Calculated properties

Crystal, Method, Nearest-neighbour distance to Cu at the preferred adsorption site [Å], z_ad − z_top(clean) at the lowest-energy site [Å], net Bader charge at the lowest-energy adsorption site [e], "Adatom local spin magnetic moment, magnitude, by Hirshfeld analysis at the energetically most favourable site [μ_B]"
a single Ag adatom on Cu(110) under 3% of biaxial compression, r2SCAN+rVV10, 2.60, 1.46, -0.07, 0.00